Calculated properties

crystal  case  functional  remark  Ta 4f7/2 binding energy shift relative to the substrate peak [eV]  initial-state contribution to the substrate-referenced tantalum 4f7/2 binding-energy shift [eV]  Ta 4f7/2 XPS shift due to final-state effects, measured from the substrate's own peak [eV]
clean, distorted cubic TaN(100) surface  surface Ta atom (bonded to 5 N, and to N of the adsorbate; 0.5 Å below the adsorbate-free surface's top heavy atom) beside intact adsorbed N2, coverage = 0.65/nm2  r2SCAN ΔSCF on r2SCAN+rVV10 geometries  its lab check passed, but had no case like this; the thin slab distorts; the surface is metastable, as it has a lower form; the slab is probably too thin, so it may be 0.4 eV off  -0.22  -0.41  0.19